HSE06 predicts that a V_O complex with 2 N replacing 2 neighboring O, near the a-HfO2/a-InGaZn4O7 interface (0.6 Å deep in a-InGaZn4O7, measured from interface 1) (remark: one site in one model) has a net spin moment (charge state +3) of 1 μB and a largest Hirshfeld spin of one atom, on N (charge state +3) of 0.62 μB. HSE06 gives near-interface oxygen vacancy in a-Al2O3/a-SiO2 (a-Al2O3 side, 3.7 Å from interface 1, site with 3 Al nearest neighbors) (remark: one site in one model) a net spin moment (charge state +2) of 0.00 μB and a shortest distance across the vacancy, Al-Al (charge state +2) of 3.29 Å. HSE06 gives Mo on Te's site beside a vacancy of Te across the layer in free-standing monolayer 2H-MoTe2 (remark: such sites, shapes and spins missed their lab check) a net spin moment (charge +2) of 0.0 μB. HSE06 predicts that an O vacancy near the interface of SiO2 on both polar faces of 4H-SiC (3.4 Å from interface 1 on the amorphous SiO2 side, Si-face (0001) 4H-SiC/SiO2 interface, bonded to 2 Si atoms) (remark: one site in one model) has a net spin moment (charge state 0) of 0.00 μB and a shortest distance across the vacancy, Si-Si (charge state 0) of 2.56 Å. HSE06 gives a Si dangling bond (backed by three Si, a centre of the Pb family) near the interface of Si2N2O on Si(001) (Si side of interface 1, d = 0.9 Å) (remark: one site in one model) a net spin moment (charge state +1) of 0.00 μB, a length of the Si atom's shortest bond, to Si (charge state +1) of 2.331 Å and an intrinsic atomic orbital (IAO) charge of the Si atom (charge state +1) of 0.20 e. HSE06 gives extra H atom at an interstitial site near the amorphous HfO2/amorphous InGaZnO4 interface (5.2 Å from interface 1 in a-HfO2, bonded to 1 O for q = +1 and to 2 Hf for q = -1) (remark: one site in one model) a net spin moment (charge state +1) of 0.00 μB, a length of the H atom's shortest bond, to O (charge state +1) of 0.979 Å and an intrinsic atomic orbital (IAO) charge of the H atom (charge state +1) of 0.38 e. HSE06 predicts that an N vacancy close to the Si3N4/GaN interface for the two polar orientations of GaN (3.7 Å into amorphous Si3N4 from interface 1 (Ga face, (0001), of GaN), site bonded to 3 Si) (remark: one site in one model) has a net spin moment (charge state +1) of 0.00 μB and a shortest distance across the vacancy, Si-Si (charge state +1) of 2.86 Å. HSE06 gives extra H atom at an interstitial site near the amorphous SiO2/amorphous InGaZnO4 interface (0.9 Å from interface 1 in a-InGaZnO4, bonded to 1 O for q = +1 and to 2 Ga for q = -1) (remark: one site in one model) a net spin moment (charge state -1) of 0.00 μB, a length of the H atom's shortest bond, to Ga (charge state -1) of 1.661 Å and an intrinsic atomic orbital (IAO) charge of the H atom (charge state -1) of -0.20 e. HSE06 predicts that Ga substituting for Sn in free-standing monolayer 1T-SnSe2 (remark: such sites, shapes and spins missed their lab check) has a net spin moment (charge 0) of 1 μB, a distance from the Ga atom to its nearest neighbour, Se (charge 0) of 2.46 Å, a Bader charge of the Ga atom (charge 0) of 1.15 e, a net spin moment (charge -1) of 0.0 μB, a distance from the Ga atom to its nearest neighbour, Se (charge -1) of 2.64 Å and a Bader charge of the Ga atom (charge -1) of 1.20 e. HSE06 predicts that an O vacancy decorated with NH near the interface of amorphous Al2O3 on amorphous InGaZnO4 (5.1 Å deep in a-Al2O3, measured from interface 1) (remark: one site in one model) has a net spin moment (charge state +2) of 0.00 μB. HSE06 predicts that Se_S in free-standing monolayer GaS (remark: such sites, shapes and spins missed their lab check) has a net spin moment (charge -2) of 0.0 μB, a distance from the Se atom to its nearest neighbour, Ga (charge -2) of 2.45 Å and a Bader charge of the Se atom (charge -2) of -0.78 e. HSE06 gives O-deficient site (V_O) with added N close to the a-HfO2/a-InGa3Zn2O8 interface (2.0 Å deep in a-HfO2, measured from interface 1) (remark: one site in one model) a net spin moment (charge state 0) of 1 μB, a length of the N atom's shortest bond, to Zn (charge state 0) of 2.055 Å, an intrinsic atomic orbital (IAO) charge of the N atom (charge state 0) of -0.82 e and a largest Hirshfeld spin of one atom, on N (charge state 0) of 0.62 μB. HSE06 gives Cr substituting for Hf in free-standing monolayer 1T-HfS2 (remark: the spin is unsure; may be a broken-symmetry spin state; a carrier spreads over the cell; such sites, shapes and spins missed their lab check) a net spin moment (charge 0) of 2 μB. rev-vdW-DF2 on r2SCAN+rVV10 geometries predicts that an isolated H atom on unsupported monolayer WS2 (1H phase) with one upper-surface S vacancy (at the transition state for permeation) has a net spin moment of 1 μB. HSE06 gives a vacant O site near the interface of (001)-oriented monoclinic HfO2 on amorphous SiO2 (a-SiO2 side, 1.9 Å from interface 2, site with 2 Si nearest neighbors) (remark: one site in one model) a net spin moment (charge state 0) of 0.00 μB and a shortest distance across the vacancy, Si-Si (charge state 0) of 2.39 Å. HSE06 gives Sn_Se in free-standing monolayer InSe (remark: such sites, shapes and spins missed their lab check) a net spin moment (charge 0) of 0.0 μB, a distance from the Sn atom to its nearest neighbour, Se (charge 0) of 2.73 Å, a Bader charge of the Sn atom (charge 0) of 0.04 e, a net spin moment (charge -1) of 1 μB, a distance from the Sn atom to its nearest neighbour, In (charge -1) of 2.75 Å and a Bader charge of the Sn atom (charge -1) of -0.12 e.